compound	space group	theory	bulk modulus K [GPa]
Ag5BiCs12CuTe24V5	F222	r2SCAN+rVV10	16
Al8C3N4	R3m	r²SCAN	187
N3Ta2Ti	P-62m	GGA-PBEsol	324
BCa8Ni15O40	P1	r2SCAN+U	93
Ni2CuAl	P4/mmm	r²SCAN	188
Bi2ClO2Se	P4/nmm	r2SCAN+rVV10	75
CsI3Li2	Cmcm	r2SCAN+rVV10	15
LaO(NO3) (lanthanum oxynitrate)	Pcca	r²SCAN	55
Co2KS2	I4/mmm	r²SCAN	53
MnAl (manganese aluminum)	Pmma	r²SCAN	92
Cl8In2V3	C2/m	r2SCAN+rVV10	19
Ca2Co3O8	P-1	r2SCAN+U	148